First-principles data

PBE0@PBE run on Cl4 Pb1 Sr1, (11-20)-oriented film, thickness ≈ 8 Å, indexed as {110} in the underlying cubic cell, Ca substituted for the outermost Pb finished: ionization potential = 7.49 eV
PBE+D3(BJ) run on NaLiNb2Br12 (space group Pc), sheet, 1 layer finished: ionization potential = 6.69 eV